Calculated properties

## PtPd3 (P-6m2, hexagonal)
PBEsol results
resistivity at 300 K: 18 μΩ cm

## BeZnS2 (R3m, rhombohedral), biaxial ε∥ = -0.8%, (0001) plane
r2SCAN results
energy relative to the unstrained cell: 1.399 meV/atom
mean in-plane stress, positive in tension: -1.502 GPa